First-principles data

tetragonal KNaPdH4 (I-4m2, #119) by HSEsol (remark: doubtful: it includes the strain energy of another functional's geometry) => mixing energy relative to Na2PdH4 and K2PdH4 in the I4/mmm structure 27.59 meV per atom